[r2SCAN+rVV10] monoclinic CsRb2YCl6 [P21/c]: me* along b = 3.0 m_0, electron effective mass me* at 10° from c = 3.8 m_0, effective mass of conduction electrons along a direction inclined 10° to the reciprocal lattice vector a* = 4.2 m_0
[r2SCAN] monoclinic Rb3Na2AgF9 [C2/m]: shortest Ag–F distance = 1.97 Å, shortest Na–F distance = 2.16 Å, shortest Rb–F distance = 2.82 Å
[r2SCAN+U] monoclinic titanium(III) oxyfluoride (TiOF) [P2/m]: hole effective mass along the b axis = 4.4 m_0, hole eff. mass (7° from [101]) = 4.9 m_0, hole eff. mass (25° from [10−1]) = 8.9 m_0
[r2SCAN] cubic BaPt4Si12 [Im-3]: calculated fundamental gap including spin–orbit effects = 0.00 eV
[r2SCAN] rhombohedral MgGe2 [R-3m]: unscreened free-electron (Drude) plasma energy = 4.37 eV, minimum unscreened ħω_p over polarizations = 3.74 eV, position of the lowest plasmon resonance = 15.74 eV, onset of interband transitions = 0.41 eV, solar absorptivity of the opaque material = 53 %, visible light transmittance of a 10 nm film = 23 %
[r2SCAN+rVV10] monoclinic C8H20Cl4CuN2O4 [P21/c]: average Bader volume of N = 12.6 Å3, average Bader volume of H = 5.0 Å3, average Bader volume of Cu = 11.1 Å3, average Bader volume of C = 7.7 Å3, average Bader volume of O = 18.2 Å3, average Bader volume of Cl = 29.1 Å3
[r2SCAN] hexagonal ScAgAl [P-6m2]: ε″ (interband, 3 eV) = 9.4, ε″ (interband, 5 eV) = 10
[r2SCAN] orthorhombic ScMn2B4 [Immm]: atomic volume = 9.2 Å^3/atom
[r2SCAN] Fe2Ni3Ir5 [C2/m]: K0 = 273 GPa
[r2SCAN] trigonal Sr2MgNiIn6 [P-3m1]: position of the reflectivity dip = 620 nm, reflectivity at the dip = 55 %
[r2SCAN+rVV10] triclinic C13H9IN2O6 [P-1]: shortest C–I distance = 2.09 Å
[GW (G0W0 from r2SCAN)] orthorhombic ordered Ba0.5Sr1.5Si [Pmc21]: calculated Eg (direct) = 0.64 eV, spectral weight of the quasiparticle peak at the VBM = 0.69, renormalisation factor Z at the conduction-band minimum = 0.71, calculated fundamental gap including spin–orbit effects = 0.64 eV, calculated smallest same-k valence-to-conduction gap with SOC = 0.64 eV